DFT results

| Crystal | System | Theory | Minimum Ru–OH Wiberg bond order | Largest Ru–hydroxide Wiberg bond order | Lowest Ru–OH2 Wiberg bond index | Maximum Ru–OH₂ Wiberg bond index |
|---|---|---|---|---|---|---|
| [Ru(OH)4(H2O)2] in aqueous solution | triplet state, octahedral geometry | ωB97M-V/SMD//B3LYP-D4 with no outer waters | 0.62 | 0.72 | 0.23 | 0.24 |